Simulation summary

isolated Ru adatom on Au(111) under 1.5% biaxial tensile strain by transition-state theory on r2SCAN+rVV10 (remark: not checked against measurements; the prefactor is assumed, and may be tenfold off) -> per-path rate constant for adatom exchange with a surface atom at 25 °C 2.3 s⁻¹, per-path rate constant for adatom exchange with a surface atom at 100 °C 610 s⁻¹, per-path rate constant for adatom exchange with a surface atom at 250 °C 350000 s⁻¹, per-path rate constant for adatom exchange with a surface atom at 400 °C 1.2e+07 s⁻¹
gaseous GeCl3(OtBu), name: (tert-butoxy)trichlorogermane by G0W0@ωB97X-D3(BJ)//ωB97X-D3(BJ) -> binding energy of occupied level 1 counted down from the HOMO, degenerate levels counted once 11.0 eV, binding energy of occupied level 2 counted down from the HOMO, degenerate levels counted once 11.4 eV, binding energy of occupied level 3 counted down from the HOMO, degenerate levels counted once 12.0 eV, binding energy of occupied level 4 counted down from the HOMO, degenerate levels counted once 12.1 eV, binding energy of occupied level 5 counted down from the HOMO, degenerate levels counted once 12.5 eV, binding energy of occupied level 6 counted down from the HOMO, degenerate levels counted once 12.6 eV
monoclinic hafnium(IV) oxide [No. 14], lanthanum-carbon pair (La$_\text{Hf}$–C$_\text{O}$), charge +3, on the O site with 3 Hf at 2.04 to 2.14 Å, atom: C with 2 O at 1.30 to 1.33 Å and 2 Hf at 2.38 to 2.65 Å, part of the defect by r2SCAN ΔSCF (remark: such values missed their lab check) -> initial-state contribution to the C 1s core-level shift relative to interstitial C in charge state +4 -2.55 eV
the sublimation ZnBr2(s) → ZnBr2(g), framework structure, space group I41/acd, 16 formula units per primitive cell by r2SCAN-D4//rev-vdW-DF2 (remark: the same calculation in rev-vdW-DF2 missed its lab check on differences between like compounds) -> energy of sublimation in the static-lattice approximation 140.0 kJ/mol, heat of sublimation at 298 K 136.5 kJ/mol, D4 contribution to ΔE$_{sub}$ (static) 24.0 kJ/mol
adsorbate-free Cu(111), band of the antisymmetric Mo-C stretch of C bonded to Mo and O (3 modes per cell) at the reacting site after the step Mo(CO)6 → Mo(CO)5* + CO*, 0.9 nm² cell by r2SCAN+rVV10 (remark: the product may have lower forms) -> d$_{avg}$ of the bonds involved in the stretching mode 2.059 Å, Cartesian IFC between the bonded atoms in the bond direction 4.4 eV/Å²
Ni$_2$Al$_3$ [No. 164], vacancy-assisted silicon migration, on Al's site, paired with a vacancy of Al by optB86b-vdW on r2SCAN geometries (remark: the same calculation in r2SCAN missed its lab check) -> extrinsic diffusion activation energy (fixed vacancy concentration) 0.85 eV
amorphous SiO2 with 4.1 OH per nm², band of the Si-O stretch of OH bonded to Si (mixed with the motion of the slab's own bonds; the lower in wavenumber of 2 such; 4 modes per cell) at the reacting site before the step O-H* + Hf(NEtMe)4 → O-Hf(NEtMe)3* + HNEtMe, 1.5 nm² cell by PBEsol (remark: not checked against measurements; one small patch, and a learned potential made the glass) -> absolute IR intensity A per cell (E-field perpendicular to the surface) 230 km/mol
rutile SnO2 [P42/mnm], Ga on Sn's site next to interstitial H, charge +1, spin 1/2, about C1 symmetry, nucleus: Sn with 6 O at 2.00 to 2.18 Å, 2.18 Å from the atom with the most spin by HSE06 -> integrated spin magnetization in the atom's Voronoi volume -0.006 electrons, site-projected net spin of s character (PAW sphere) -0.003 electrons, integrated p spin density inside the atomic PAW sphere -0.006 electrons, integrated d spin density inside the atomic PAW sphere -0.003 electrons, f-projected spin magnetization within the atom's PAW sphere 0.001 electrons
Al$_{0.67}$Sc$_{0.33}$N in the NaCl (B1) structure containing 2.08% zinc and 2.08% hafnium on the metal sites, stress-free, one quasi-random Al30Sc16HfZnN48 cell by r2SCAN+rVV10 (remark: not checked against measurements) -> lattice constant a 4.232 Å
amorphous In-Ga oxide (In:Ga = 1:5), In atom (bonded to 6 O; 3.67 Å from the defect) at interstitial H (charge +1; as a hydroxyl; nearest metals Ga at 2.4 Å, In at 2.6 Å, Ga at 2.7 Å, Ga at 2.9 Å and Ga at 3.0 Å) by HSE06 on r2SCAN geometries (remark: such values missed their lab check, which had only other elements; a learned potential made the glass) -> ¹¹⁵In quadrupolar coupling constant C_Q 259 MHz
bare diamond(100), with symmetric dimers (2×1), Cl atom (in Cl3Si; bonded to Si; one of 3 alike) of reacted SiCl4 (split into Cl3Si (on C) and Cl (on C)), coverage 0.99 per nm² by r2SCAN ΔSCF on r2SCAN+rVV10 geometries (remark: not checked against measurements; other products may be lower) -> Cl 2p3/2 BE shift (reference: Cl attached to Si in SiCl$_4$ vapor) -1.46 eV, ΔBE_initial(Cl 2p3/2) vs. Cl bonded to Si in SiCl$_4$(g) 0.13 eV, final-state relaxation contribution to the Cl 2p3/2 chemical shift from chlorine bonded to silicon in the free SiCl$_4$ molecule -1.59 eV
the reaction CoH(PF3)* → CoH* + PF3* on Co/Si-terminated CoSi2(110) by RPBE//rev-vdW-DF2 -> barrier height from the adsorbed reactant to the transition state 0.46 eV
cyclo[CH2CH2CH2CHCHCH] adsorbed on Si/Ti-terminated Ti5Si3(0001) by rev-vdW-DF2 (remark: this method missed its lab check; the program warned about an electronic state) -> formation energy relative to CH$_4$(g) and H$_2$(g) 3.79 eV
Si dangling bond back-bonded to three C atoms near the SiO$_2$/4H-SiC(11$\bar{2}$0) interface, 0.8 Å into the 4H-SiC from interface 1, total charge 0, reaction: Si-H + H′2 → Si-H′ + HH′ by HISS + transition-state theory with a kT/h prefactor (remark: one path at one site in one model; an end point may not be fully relaxed; the same calculation in HSE06 missed its lab check) -> log₁₀ of the forward reaction rate (s⁻¹) including zero-point energy at 125 °C -22.6, log₁₀ of the forward reaction rate (s⁻¹) including zero-point energy at 400 °C -7.9
regular germanium-germanium bond near the interface of GeO$_2$ with (001) germanium (structural model 2), 0.0 Å into the Ge from interface 1, total charge 0, reaction: Ge-Ge + HF → Ge-F + H-Ge by RPBE + transition-state theory with a kT/h prefactor (remark: one path at one site in one model; may include a change elsewhere in the stack; the products have a lower arrangement; not checked against measurements) -> log10 k_−1 (k_−1 in s⁻¹, reverse step, ZPE-corrected) at 125 °C 0.9, log10 k_−1 (k_−1 in s⁻¹, reverse step, ZPE-corrected) at 400 °C 6.0
Si$_{0.5}$Ge$_{0.5}$(100), with OH on each dimer's Si and H on its Ge, on alternate sides of the row, band of the Si-O stretch of OH bonded to Si (mixed with the bend of OH bonded to Si; motion of the slab's own bonds; one mode per cell) at the reacting site after the step O-H* + Hf(NMe2)4 → O-Hf(NMe2)3* + HNMe2, 1.2 nm² cell by PBEsol (remark: not checked against measurements; one random arrangement of the alloy; the product may have lower forms) -> absolute IR intensity A per cell (E-field perpendicular to the surface) 35 km/mol
SiH$_2$OC(CF$_3$)(CHC(CF$_3$)(O))(ads) → SiHOC(CF$_3$)(CHC(CF$_3$)(O))(ads) + H(ads) on Rh(100) by r2SCAN+rVV10//rev-vdW-DF2 (remark: the same calculation in rev-vdW-DF2 missed its lab check; the saddle is mainly another motion than the bond's breaking; further bonds break past the saddle) -> barrier height from the adsorbed reactant to the transition state 0.02 eV
adsorbed PF$_3$ on RhAl(110) (mixed Al/Rh termination, P precoverage 7.9 nm⁻²), 1.01 nm² cell by rev-vdW-DF2 (remark: this method missed its lab check on clean surfaces; the layer has a lower arrangement that the search missed; the search may have missed a lower arrangement of the layer) -> binding energy to the surface (negative if bound) -0.40 eV
GaSb [F-43m], under a constant hydrostatic tension of 2 GPa, in tension along [111], other stresses relaxed, stress and strain counted from the hydrostatic state by HSE06 on r2SCAN geometries (remark: not checked against measurements) -> theoretical tensile strength (estimated at the strain of the r2SCAN stress peak) 7.54 GPa
amorphous indium-zinc oxide (1:5 In:Zn), Zn atom (bonded to 3 O and 1 H; to 5 O without the defect; 1.76 Å from the defect) at an O vacancy holding one H (charge -1; as H on metal; the missing O was bonded to 1 In and 3 Zn; nearest metals Zn at 1.8 Å, Zn at 2.0 Å, Zn at 2.2 Å, In at 2.7 Å and Zn at 3.0 Å) by r2SCAN (remark: such values missed their lab check; a learned potential made the glass; it may ionize in a larger cell; metals trap two of the electrons, and in HSE06 such forms are almost never as stable as charge +1; includes a lasting rearrangement of the glass) -> C_Q (e²qQ/h) of ⁶⁷Zn -27.8 MHz, quadrupolar asymmetry parameter η$_Q$ 0.15
orthorhombic perovskite lead(II) zirconate [No. 55], tin dopant on a lead site, on the 4g site with 4 O neighbours at a mean 2.50 Å by DD-RSH-CAM -> (0/4−) level relative to the valence band maximum 3.97 eV, (0/4−) level's depth below the conduction band minimum 0.45 eV
adsorbate-free Ru(0001), loss peak (mostly the antisymmetric C-H stretch of CH3 bonded to C) in the infrared difference spectrum (after less before, reacting groups only, field normal to the surface, 20 cm-1 line width) of the step Et* + H* → C2H6 (earlier: C2H6 dissociates at a bond to H), 1.0 nm² cell by r2SCAN+rVV10 (remark: not checked against measurements; the product may have lower forms) -> loss of infrared intensity per cell, expressed as that of a single line of equal height 3.2 km/mol
ferroelectric lithium metaniobate [No. 161], rhodium dopant on a niobium site by DD-RSH-CAM (remark: this charge state isn't settled) -> d$_{min}$(Rh–O), q = +4 1.77 Å, off-centre displacement of the Rh atom at charge +4 0.62 Å
first transition state in the aqueous cleavage of the Si-N bond of Si(OSi(OH)3)(OH)2-NHSiH3 (a cluster model of nitride with silica on it) by HF2⁻ with NH4⁺, 3 further explicit waters, etchant at 1 mol/L, its parts already together, associative path; at this point: Si-F forms by ωB97M-V/SMD//B3LYP-D4 -> Wiberg bond index of the Si–N bond to the leaving group 0.51, intrinsic atomic orbital partial charge on the central silicon atom 1.90 e, net atomic charge of the leaving N from IAO population analysis -0.96 e, Wiberg bond order (WBO) of the forming silicon–fluorine bond 0.16